| crystal | symmetry | functional | remark | Fermi velocity averaged over the Fermi surface [10⁵ m/s] |
|---|---|---|---|---|
| LiAlTe2 | Amm2 | PBE+D3(BJ) | - | 6.603 |
| TaVC2 | P-6m2 | GGA-PBE | doubtful | 3.512 |